Calculated properties

| Crystal | Case | Functional | Remark | d(F–N) [Å] | F–Mg bond length to the surface [Å] | Height above the topmost non-hydrogen atom of the adsorbate-free surface [Å] |
|---|---|---|---|---|---|---|
| bare MgO(100) | F atom (in FN; bonded to N, and to Mg of the surface) of reacted NF3 (split into FN (on Mg and O) and 2 × F (on Mg)), coverage 0.71 per nm² | r²SCAN+rVV10 | other products may be lower | 1.57 | 2.06 | 2.0 |